First-principles data

Task: estimate the PET-OMat-S+D3(BJ) (machine-learned potential) result for Mg5Zn3Se6Te2 (space group P1).
Answer: incompressibility 49 GPa